{"formula": "monoclinic Ca2Cu2In", "sg": "C2/c, No. 15", "xc": "r²SCAN", "Fermi-level density of states [per eV per atom]": 0.60}
{"formula": "Ba2SnO2Se2", "sg": "I4/mmm", "xc": "r²SCAN", "hull distance [meV per atom]": 88, "cohesive energy (E_coh) [eV atom⁻¹]": 4.66, "crystal density [g/cm3]": 6.13, "spin-orbit-corrected formation energy per atom [eV atom⁻¹]": -2.075}
{"formula": "LiInAs2O7", "sg": "C2", "xc": "r²SCAN", "average Bader volume per Li atom [Å³]": 3.7, "average Bader volume per In atom [Å³]": 11.6, "average Bader volume per As atom [Å³]": 7.5, "average Bader volume per O atom [Å³]": 15.6}
{"formula": "monoclinic CuInSeS", "sg": "Cc, No. 9", "xc": "r2SCAN shifted to the HSE06 gap", "RI (λ = 589 nm, ⊥ ab plane)": 2.98, "RI at 589 nm (along b)": 3.04, "refractive index for 589 nm light polarised parallel to the a-axis": 3.04}
{"formula": "hexagonal Nb4GaSiC2", "sg": "P-6m2, No. 187", "xc": "r²SCAN", "formation energy [eV atom⁻¹]": -0.60}
{"formula": "monoclinic NpSbBr6", "sg": "C2, No. 5", "xc": "r2SCAN+rVV10", "density-of-states mass of conduction electrons [mₑ]": 11, "300 K effective density of conduction-band states N_C [per cm³]": 9.1e+20, "energy of the next same-spin conduction band above the lowest conduction band [eV]": 0.05, "m_dh* [mₑ]": 14, "effective density of states for holes at T = 300 K [per cm³]": 1.4e+21, "energy offset ΔE to the next same-spin valence band [eV]": 0.10}
{"formula": "monoclinic manganese(II) arsenate", "sg": "P2_1/c, No. 14", "xc": "HSE", "computed band gap E_g [eV]": 3.08}
{"formula": "NaLi2RhH6", "sg": "P-3m1", "xc": "r²SCAN", "principal component of the electric field gradient at the sodium site [×10²¹ V/m²]": -3.12, "quadrupole asymmetry parameter for sodium": 0.00, "size of the Na NMR quadrupolar coupling C_Q [MHz]": 7.84, "highest ν_NQR(Na) [MHz]": 3.92, "principal component of the electric field gradient at the lithium site [×10²¹ V/m²]": 0.186, "quadrupole asymmetry parameter for lithium": 0.00}